## W4CaNa3N8 [R3m]
r2SCAN meta-GGA results
remark: the magnetic order is undecided
largest atomic moment: 0.11 μB
magnetisation: 0.06 T
size of the spin polarisation at Fermi level: 49 %
lead of parallel spins over the best other order: 3 meV per magnetic atom

## Ca3RuO5 [P-1]
r2SCAN meta-GGA results
largest atomic moment: 1.10 μB
magnetisation: 0.00 T

## TlTcO3 [Pm-3m]
r2SCAN meta-GGA results
largest atomic moment: 0.88 μB
magnetisation: 0.00 T
size of the spin polarisation at Fermi level: 0.00 %
lead of parallel spins over the best other order: -59 meV per magnetic atom

## Tc3TiMn4O12 [R3c]
r2SCAN+U results
largest atomic moment: 4.13 μB
magnetisation: 0.00 T
lead of parallel spins over the best other order: -130 meV per magnetic atom

## Ti6CuGa [I4/mmm]
r2SCAN meta-GGA results
largest atomic moment: 1.00 μB
magnetisation: 0.00 T
size of the spin polarisation at Fermi level: 2 %
lead of parallel spins over the best other order: -48 meV per magnetic atom

## Cr3AlFe5Ni3O15N [Cm]
r2SCAN meta-GGA results
largest atomic moment: 3.71 μB
magnetisation: 0.00 T
lead of parallel spins over the best other order: -232 meV per magnetic atom

## CuFeO(OH)2F [P-1]
r2SCAN+U+rVV10 results
largest atomic moment: 3.94 μB
magnetisation: 0.00 T
lead of parallel spins over the best other order: -48 meV per magnetic atom

## Mo6Ni2N9 [P6_3/mcm]
r2SCAN meta-GGA results
largest atomic moment: 1.38 μB
magnetisation: 0.00 T
size of the spin polarisation at Fermi level: 0.00 %
lead of parallel spins over the best other order: -95 meV per magnetic atom

## VTi2Sr3N6 [P4/nmm]
r2SCAN meta-GGA results
largest atomic moment: 0.61 μB
magnetisation: 0.00 T
size of the spin polarisation at Fermi level: 0.00 %
lead of parallel spins over the best other order: -17 meV per magnetic atom

## CoSnO4 [Pbcn]
r2SCAN+U results
largest atomic moment: 0.98 μB
magnetisation: 0.00 T
lead of parallel spins over the best other order: -12 meV per magnetic atom

## Cr2S3 [Pbcn]
r2SCAN+rVV10 results
largest atomic moment: 2.78 μB
magnetisation: 0.85 T
lead of parallel spins over the best other order: 18.5 meV per magnetic atom
experimental value: Cr2S3 (β, R-3): ordered moment 1.36 μB (for Cr, 4.2 K, Cr II site)

## Pd14FeTi5 [P4/m]
r2SCAN meta-GGA results
largest atomic moment: 2.86 μB
magnetisation: 0.05 T
size of the spin polarisation at Fermi level: 85 %
lead of parallel spins over the best other order: 7 meV per magnetic atom

## Fe3Ag5F14 [R-3m]
r2SCAN meta-GGA results
remark: the magnetic order is undecided
largest atomic moment: 3.94 μB
magnetisation: 0.00 T
lead of parallel spins over the best other order: -74.8 meV per magnetic atom
experimental value: Fe3Ag5F14 (phase not stated): saturation moment per atom 0.226 μB (powder, extrapolated to 0 K)

## GaCo3Zr3Si2 [P-62m]
r2SCAN meta-GGA results
largest atomic moment: 1.46 μB
magnetisation: 0.00 T
size of the spin polarisation at Fermi level: 0.00 %
lead of parallel spins over the best other order: -23 meV per magnetic atom

## MoZrBa2O6 [Cm]
r2SCAN+U results
largest atomic moment: 1.08 μB
magnetisation: 0.00 T
lead of parallel spins over the best other order: -48 meV per magnetic atom

## Pt2Co3Fe3 [Amm2]
r2SCAN meta-GGA results
largest atomic moment: 3.23 μB
magnetisation: 1.80 T
size of the spin polarisation at Fermi level: 39 %
lead of parallel spins over the best other order: 177 meV per magnetic atom